{"formula": "amorphous indium gallium zinc oxide with an atomic ratio of In:Ga:Zn = 2:1:3", "case": "In atom (with a share of the trapped electrons; neighbours O at 2.12, 2.14, 2.14 and 2.25 Å; nearest metal In at 3.18 Å; 2.01 Å from the defect) at an O vacancy (charge 0; the missing O was bonded to 3 In; nearest metals In at 1.9 Å, In at 2.0 Å, In at 2.6 Å, Ga at 2.7 Å and Ga at 3.2 Å)", "xc": "DFT-r2SCAN", "remark": "a learned potential made the glass", "gain ΔNs in sphere-integrated s-state occupation, referenced to the same atom in the defect-free system": 0.07}
{"formula": "amorphous indium gallium zinc oxide with an atomic ratio of In:Ga:Zn = 1:1:4", "case": "Zn atom (with a share of the trapped electrons; neighbours O at 1.94, 1.96 and 2.13 Å; nearest metal Zn at 2.53 Å; 1.61 Å from the defect) at an O vacancy (charge 0; the missing O was bonded to 1 In and 2 Zn; nearest metals Zn at 1.6 Å, Zn at 1.7 Å, In at 1.8 Å, Zn at 2.8 Å and In at 3.0 Å)", "xc": "DFT-r2SCAN", "remark": "a learned potential made the glass", "gain ΔNs in sphere-integrated s-state occupation, referenced to the same atom in the defect-free system": 0.05}
{"formula": "amorphous indium gallium zinc oxide with an atomic ratio of In:Ga:Zn = 10:1:1", "case": "In atom (with a share of the trapped electrons; neighbours O at 2.11, 2.15, 2.15 and 2.17 Å; nearest metal In at 2.99 Å; 1.99 Å from the defect) at an O vacancy holding one H (charge -1; as H on metal; the missing O was bonded to 4 In; nearest metals In at 2.0 Å, In at 2.0 Å, In at 2.5 Å, In at 2.5 Å and Zn at 3.4 Å)", "xc": "DFT-r2SCAN", "remark": "a learned potential made the glass; it may ionize in a larger cell; metals trap two of the electrons, and in HSE06 such forms are almost never as stable as charge +1", "gain ΔNs in sphere-integrated s-state occupation, referenced to the same atom in the defect-free system": 0.07}
{"formula": "amorphous InGaZnO4 generated with a cooling rate of 3 K/ps", "case": "In atom (with a share of the trapped electrons; neighbours O at 2.09, 2.17 and 2.18 Å; nearest metal In at 2.84 Å; 2.15 Å from the defect) at an O vacancy holding one H (charge -1; as H on metal; the missing O was bonded to 2 In and 2 Zn; nearest metals In at 1.7 Å, Zn at 1.9 Å, In at 2.1 Å, Zn at 2.4 Å and Ga at 3.4 Å)", "xc": "DFT-r2SCAN", "remark": "a learned potential made the glass; it may ionize in a larger cell; metals trap two of the electrons, and in HSE06 such forms are almost never as stable as charge +1", "gain ΔNs in sphere-integrated s-state occupation, referenced to the same atom in the defect-free system": 0.18}